Calculations on ordered In0.25Ga0.75Se (Pm) with HSE06 hybrid DFT yield a theoretical direct band gap of 1.63 eV.

With r2SCAN meta-GGA, we obtain for CaCu2S2 (P-3m1) a theoretical direct band gap of 1.62 eV.

Calculations on PdBiSb (I4/mmm) with DFT-LDA yield an average volume per atom of 24.0 A^3/atom.

With r2SCAN meta-GGA, we obtain for MgPt4In4 (R-3m) a fraction of incident solar radiation absorbed by a flat surface of 31 %, a −Re(ε)/Im(ε) at a wavelength of 633 nm of 1.07, a reflectivity at 633 nm of 71 % and a visible light transmittance of a film 10 nm thick of 38 %.

With r2SCAN meta-GGA, we obtain for TiSiO4 (Cmmm) a heat of formation of -3.03 eV atom⁻¹.

With a switching path (energies and Berry phases in PBEsol), we obtain for K2PbSnO3 (P21) a theoretical polarization switching field of 35.0 MV/cm.

Calculations on RhPS (Pca21) with HSE06 hybrid DFT yield a theoretical direct band gap of 2.52 eV.

Calculations on YIrC (P42/mmc) with r2SCAN+rVV10 yield a volumetric mass density of 9.95 g/cm3, an energy above the convex hull of competing phases of 32 meV/atom, a cohesive energy of the solid of 7.16 eV atom⁻¹ and a density of states at the Fermi energy of 0.40 per eV per atom.

Experimentally, Na3PO4 (P-421c) has a formation enthalpy of -1917.4 kJ/mol (298 K). With r2SCAN+rVV10, we obtain for Na3PO4 (Pnma) a heat of formation of -2.38 eV atom⁻¹.

With Boltzmann equation in PET-MAD, on a structure that the potential relaxed and DFT didn't, we obtain for BaIn2P2 (Imm2) (temperature: 300) a ratio of coherences' conductivity κ_C to total lattice thermal conductivity at 300 K (Boltzmann equation, machine-learned force field) of 1 %, a MLIP-BTE ratio of four-phonon to total scattering for heat-conducting modes at T = 300 K of 7 % and a mean free path above which phonons carry half of the heat at 300 K (Boltzmann transport, machine-learned potential) of 78.3 nm.

Calculations on Li4ZnWN4 (Pmmn) with HSE06 hybrid DFT yield a theoretical bandgap of 4.20 eV.

Calculations on AgBi5Te8 (C2/m) with HSE06 hybrid DFT yield a theoretical bandgap of 0.29 eV.

With r2SCAN meta-GGA, we obtain for ScCoSn (P63/mmc) a largest site-resolved magnetic moment of 1.28 μB, a saturation magnetisation μ_0M_s of 0.00 T and an unsigned degree of spin polarisation at E_F of 0.0 %.

With r2SCAN meta-GGA, we obtain for Ga2TeSe2 (Cc) an electronic contribution to the dielectric constant of 7.66, a min. optical phonon freq. (Γ point) of 46 cm-1 and a maximum zone-center phonon frequency with LO-TO splitting of 289 cm-1.

Calculations on TaO2F (P-4m2) with HSE06 hybrid DFT yield a net magnetic moment μ of 0.00 μB per atom.

With r2SCAN+rVV10, we obtain for HgCl4 (I4/m) a theoretical bandgap of 0.46 eV.

With r2SCAN meta-GGA, we obtain for Ga2Al4O9 (C2/c) an average volume per atom of 8.9 A^3/atom.

Calculations on RbAlSe2 (C2/c) with r2SCAN+rVV10 yield a total (electronic + ionic) dielectric constant of 7.2.

Calculations on ThZn2 (P6/mmm) with r2SCAN meta-GGA yield a heat of formation of -0.30 eV atom⁻¹.

With GGA-PBEsol, we obtain for CaTl2Pb (P4/mmm) (wavelength: 633, thickness: 10) a minimum ħω_p over polarizations of 7.32 eV, a reflectivity at 633 nm of 81 %, a −Re(ε)/Im(ε) at a wavelength of 633 nm of 1.56, a lightness L* of 92, an a* of -1 and a colour coordinate b* of 4.

In the lab, KIO3 (P21/m) shows a formation enthalpy of -508.2 kJ/mol (monoclinic, 298 K). With r2SCAN meta-GGA, we obtain for KIO3 (P21/m) a heat of formation of -0.96 eV atom⁻¹.

Calculations on AgO (C2/m) with r2SCAN+rVV10 yield a net magnetic moment μ of 0.00 μB per atom.

Calculations on SrLuAu4 (P4/mmm) with isotropic Eliashberg theory in PBEsol yield an isotropic Eliashberg T_c of 0.0 K.

With Boltzmann equation in PET-MAD, on a structure that the potential relaxed and DFT didn't, we obtain for HfTaN3 (Pmm2) (temperature: 300) a direction-averaged lattice thermal conductivity at 300 K from the phonon BTE with a machine-learning interatomic potential of 34.03 W/m-K, a largest eigenvalue of the κ_l tensor at 300 K (MLIP + BTE) of 49.31 W/m-K, a lattice thermal conductivity along the least conductive direction at 300 K (BTE, machine-learned potential) of 16.92 W/m-K, a κ_L anisotropy (max/min) at 300 K from the phonon BTE with an ML potential of 2.91, an average lattice thermal conductivity without isotope scattering at 300 K from the Boltzmann transport equation with a machine-learned interatomic potential of 34.31 W/m-K and an average phonon broadening relative to mode frequency at 300 K from the BTE with a machine-learning force field of 1.2 %.